Calculated properties

When a Si dangling bond (backed by three O) with added H near the interface of SiO2 on Si(001) under 1.5% biaxial compression (at a depth of 3.3 Å in amorphous SiO2 from interface 2) is calculated with DFT-HSE06 (remark: one site in one model; a lower structure may be missing; this method missed its lab check), the binding energy (positive if bound) relative to interstitial H 5.6 Å into the amorphous SiO2 (Fermi level at the VBM of Si) is 2.54 eV, the binding energy (positive if bound) relative to interstitial H 5.6 Å into the amorphous SiO2 (Fermi level at mid-gap of Si) is 3.01 eV and the binding energy (positive if bound) relative to interstitial H 5.6 Å into the amorphous SiO2 (Fermi level at the CBM of Si) is 3.48 eV.
We ran r²SCAN+rVV10 on polar orthorhombic (Pca21) ZrO2 with Zn on 6.25% of the cation sites and Mo on 6.25% of the cation sites (stress-free, one quasi-random Zr28Zn2Mo2O64 cell, uniform polarization reversal with the polar and spacer layers swapping roles) and found that its volume per cation site (at the transition state) is 34.06 Å³ and its theoretical band gap (at the transition state) is 2.15 eV.